Calculated properties

formula & symmetry & method & result \\
\hline
NbPtSi & P6_3mc & PET-OMat-S (machine-learned potential) & Voigt–Reuss–Hill shear modulus 52.90 GPa; aggregate Young's modulus Y (VRH) 144.8 GPa; single-crystal elastic constant C11 275.7 GPa; single-crystal elastic constant C12 184.2 GPa; single-crystal elastic constant C13 139.9 GPa; single-crystal elastic constant C33 212.3 GPa \\
ordered CaSe0.5Te0.5 & P-6m2 & r²SCAN & Voigt–Reuss–Hill shear modulus 9.39 GPa; aggregate Young's modulus Y (VRH) 25.84 GPa; ν_VRH 0.376 \\
BaBiCa2P & P4mm & PBEsol & Voigt–Reuss–Hill shear modulus 12.86 GPa; aggregate Young's modulus Y (VRH) 33.38 GPa; single-crystal elastic constant C11 65.90 GPa; single-crystal elastic constant C12 12.77 GPa; single-crystal elastic constant C13 20.51 GPa \\
Br4Cl2CsHfLi & C2 & PBEsol & Voigt–Reuss–Hill shear modulus 4.64 GPa; aggregate Young's modulus Y (VRH) 12.34 GPa; ν_VRH 0.329; longitudinal sound velocity vl (polycrystalline) 2.193 km/s; aggregate shear-wave velocity VS 1.108 km/s \\